First-principles data

compound, symmetry, case, functional, remark, result
HfNi2Ru4Zn, Amm2, "biaxial ε∥ = -0.75%, (001) plane", HSEsol, -, cell volume per atom 13 Å3/atom
As4Te5, P21/m, -, B3LYP, -, calculated minimum direct energy gap 1.975 eV
BaMn2Sn2, I4/mmm, -, HSE06, doubtful: it includes the strain energy of another functional's geometry, formation energy from the elements -0.4 eV/atom
LiVTe2, P6_3/mmc, -, PBEsol, -, calculated minimum direct energy gap 0.561 eV
La2TbAg, I4/mmm, -, HSE03, -, DOS within ~0.2 eV of EF 0.978 states/eV per atom; electron spin polarization in an energy window around EF -4.73 %; largest local spin magnetic moment μ_spin 6.225 μB
PdNiAuIn, Pmmm, -, vdW-DF2, -, cell volume per atom 18 Å3/atom
ZrTiSi, P-62m, -, LDA, -, cell volume per atom 17 Å3/atom
BaCu2S2, I4/mmm, "[001], [100] shear strain component = +3.6%", PBEsol, -, lowest zone-center optical phonon frequency (negative if imaginary) 71.41 1/cm
Co2CuAl3, P4/mmm, "biaxial ε∥ = +0.75%, (100) plane", AM05, -, cell volume per atom 12 Å3/atom
CuCr2S4, C2/m, -, SCAN, not the ground state, DOS within ~0.2 eV of EF 0.365 states/eV per atom; electron spin polarization in an energy window around EF -39.50 %; largest local spin magnetic moment μ_spin 1.438 μB
cubic TiAl3, -, "ε_[110] = -1%, uniaxial", mBEEF, -, cell volume per atom 15 Å3/atom
Ag3BrI2, Imm2, -, HSE06, -, calculated band gap 2.4 eV